Simulation summary

Formula	Space group	Method	Result
tetragonal intermetallic WPt$_{9}$In$_{2}$	P4/mmm, no. 123	r2SCAN meta-GGA	shear elastic modulus 82.8 GPa; Young's modulus E 222 GPa; Poisson coefficient 0.34; volumetric mass density 18.9 g cm⁻³; bulk modulus B 235 GPa; universal anisotropy 0.27
tetragonal ordered MgSe$_{0.5}$S$_{0.5}$	I$\bar{4}$2d, no. 122	r2SCAN meta-GGA	Se 4p electron count per atom (filled states) 5.4; occupied Se 4p band centre relative to the VBM -1.11 eV; S 3p electron count per atom (filled states) 5.5; occupied S 3p band centre relative to the VBM -1.63 eV
orthorhombic intermetallic ScCoCu	Imma, no. 74	r2SCAN meta-GGA	average QTAIM charge of Sc 1.49 e; average QTAIM charge of Co -0.76 e; average QTAIM charge of Cu -0.73 e
TiFePd2	P4/mmm	r2SCAN meta-GGA	density of states at the Fermi level 0.49 per eV per atom
tetragonal NaGaPo$_{2}$	I4/mcm, no. 140	r2SCAN+rVV10	threshold photon energy ħω_ib for interband absorption 1.34 eV; total solar absorptance of an opaque surface 61 %; visible transmittance T$_{vis}$ at a film thickness of 10 nm 28 %; hyperbolic bandwidth 0.00 eV; avg. Im ε$_{inter}$ for λ from 800 to 2500 nm 0.80
monoclinic CuScSnSe$_{3}$ (copper scandium tin selenide)	P2$_{1}$/m, no. 11	r2SCAN meta-GGA	effective mass of holes in the b direction 0.70 m₀; effective hole mass along a direction 11° from the a axis 3.2 m₀; m$_{h}$ at 11° to the (001) plane normal 3.6 m₀
monoclinic Sc$_{2}$Se (scandium selenide)	C2/m, no. 12	r2SCAN meta-GGA	PDOS(E$_{F}$) of scandium 3d orbitals per eV per atom of Sc 0.83; PDOS(E$_{F}$) of selenium 4p orbitals per eV per atom of Se 0.057
monoclinic intermetallic RhZn$_{2}$Ga	P2$_{1}$/m, no. 11	r2SCAN meta-GGA	V/N 14.0 A^3/atom
monoclinic Cu$_{5}$In$_{2}$S$_{7}$ (copper indium sulfide)	C2, no. 5	r2SCAN meta-GGA	11 component of the elastic stiffness tensor in Voigt notation 114 GPa; 12 component of the elastic stiffness tensor in Voigt notation 71.4 GPa; 13 component of the elastic stiffness tensor in Voigt notation 56.0 GPa; 22 component of the elastic stiffness tensor in Voigt notation 97.6 GPa; 23 component of the elastic stiffness tensor in Voigt notation 72.8 GPa; 33 component of the elastic stiffness tensor in Voigt notation 113 GPa
TlMnInBr6	P-31c	r2SCAN+U+rVV10 shifted to the HSE06 gap	direct absorption edge (α = 1 μm⁻¹) 3.25 eV; calculated excess of the optical onset over the energy gap 0.24 eV; direct absorption edge (α = 10 μm⁻¹) 4.28 eV; absorption coefficient at 589 nm from direct transitions 0.00 per μm; ideal solar cell efficiency for a 0.5 μm thick absorber with direct absorption only 2.3 %
trigonal BaNpTaO$_{6}$ (barium neptunium tantalum oxide)	P$\bar{3}$1c, no. 163	r2SCAN meta-GGA	calculated energy band gap 0.87 eV
Rb2U(PO4)2	P-3	r2SCAN+U	K/G 2.13; longitudinal speed of sound 3.56 km s⁻¹; S-wave velocity V$_{S}$ 1.91 km s⁻¹; mean sound velocity v$_{m}$ 2.14 km s⁻¹; θ$_{Debye}$ 241 K; minimal lattice thermal conductivity (k$_{min}$) 0.59 W/m·K
orthorhombic intermetallic Mg$_{14}$HfNb	Amm2, no. 38	r2SCAN meta-GGA	nearest-neighbour Mg–Mg distance 3.02 Å; first-neighbor distance r(Mg–Nb) 3.02 Å; first-neighbor distance r(Hf–Nb) 3.05 Å
monoclinic double perovskite Sr$_{2}$CrSbO$_{6}$	C2/m, no. 12	r2SCAN+U	n-type DOS effective mass 0.72 m₀; electron effective density of states (Nc) at 300 K 1.5e+19 cm⁻³; energy of the next same-spin conduction band above the lowest conduction band 0.31 eV; hole effective mass m$_{h}$* 3.4 m₀; hole DOS effective mass 4.4 m₀; effective density of states in the valence band at 300 K 2.3e+20 cm⁻³
orthorhombic HfAgB (hafnium silver boride)	Cmcm, no. 63	r2SCAN meta-GGA	average atomic basin volume of hafnium from Bader analysis 12.9 Å^3; average atomic basin volume of silver from Bader analysis 18.5 Å^3; average atomic basin volume of boron from Bader analysis 10.6 Å^3
triclinic C$_{14}$H$_{24}$Ag$_{2}$F$_{4}$O$_{4}$S$_{4}$	P$\bar{1}$, no. 2	r2SCAN+rVV10	average atomic basin volume of silver from Bader analysis 21.1 Å^3; average atomic basin volume of hydrogen from Bader analysis 6.2 Å^3; average atomic basin volume of carbon from Bader analysis 7.9 Å^3; average atomic basin volume of oxygen from Bader analysis 16.7 Å^3; average atomic basin volume of sulfur from Bader analysis 21.9 Å^3; average atomic basin volume of fluorine from Bader analysis 14.8 Å^3
KCaCu2Cl6	P-1	r2SCAN+rVV10	calculated energy band gap 0.00 eV
monoclinic Na$_{4}$CaGe$_{2}$Se$_{6}$	C2, no. 5	r2SCAN+rVV10	effective hole mass along a direction tilted 2° from the normal to the b–c plane 0.91 m₀; effective mass of holes in the b direction 2.9 m₀; m$_{h}$* (2° from c) 4.8 m₀
tetragonal Y$_{2}$Pd$_{2}$Pt$_{4}$B (yttrium palladium platinum boride)	I4/mmm, no. 139	r2SCAN meta-GGA	volume-specific absorption cross-section σ$_{abs}$/V of a small sphere in H₂O (400–700 nm) 12 μm²/μm³; volume-specific absorption cross-section σ$_{abs}$/V of a small sphere in H₂O (700–1350 nm) 5.2 μm²/μm³
Zn2RuCl8	P-1	r2SCAN+rVV10	first-neighbor distance r(Ru–Cl) 2.31 Å; first-neighbor distance r(Zn–Cl) 2.31 Å
tetragonal Ca$_{2}$RhPt$_{3}$Sb$_{4}$ (calcium rhodium platinum antimonide)	P$\bar{4}$m2, no. 115	r2SCAN meta-GGA	color coordinate L* 72; CIELAB a* 4; CIELAB b* 7; C* value in CIELAB color space 8
Ti4GeSiN2	P-6m2	r2SCAN meta-GGA	avg. Im ε$_{inter}$ for λ from 800 to 2500 nm 33
monoclinic KLiTlBr$_{3}$ (potassium lithium thallium bromide)	P2$_{1}$/m, no. 11	HSE06 hybrid DFT	calculated E$_{g}$ (direct) 4.43 eV; calculated band gap with SOC 4.19 eV; calculated SOC-corrected minimum direct gap 4.19 eV
tetragonal Rh$_{4}$Pd$_{5}$Si$_{4}$ (rhodium palladium silicide)	I4/m, no. 87	r2SCAN meta-GGA	Rh 4d electron count per atom (filled states) 8.4; centroid of the occupied Rh 4d PDOS (E$_{F}$ = 0) -2.81 eV; Pd 4d electron count per atom (filled states) 9.3; centroid of the occupied Pd 4d PDOS (E$_{F}$ = 0) -3.49 eV; Si 3p electron count per atom (filled states) 2.6; centroid of the occupied Si 3p PDOS (E$_{F}$ = 0) -4.59 eV